Calculated properties

DFT (r2SCAN) gives SrCe2S4 (I-42d, tetragonal) an energy above hull of 0.0 meV/atom, a cohesive energy of 5.52 eV/atom and a density of 4.92 g/cm³.
DFT (r2SCAN) predicts that Mg4Pt5In (P4/mmm, tetragonal) has an electrons per atom (filled shells, Pt 5d) of 9.3, a band centre from the Fermi level (filled shells, Pt 5d) of -3.42 eV, an electrons per atom (filled shells, In 5s) of 1.0, a band centre from the Fermi level (filled shells, In 5s) of -7.30 eV, an electrons per atom (filled shells, In 5p) of 2.3 and a band centre from the Fermi level (filled shells, In 5p) of -4.79 eV.